Task: estimate the HSE06 on r²SCAN geometries result for an O atom (bonded to 2 In and 2 Zn at 2.02 to 2.22 Å) in amorphous indium zinc oxide with an atomic In:Zn ratio of 1:2 (defect-free, quenched sample 3) (remark: such values missed their lab check; a learned potential made the glass).
Answer: C_Q(¹⁷O) 2.33 MHz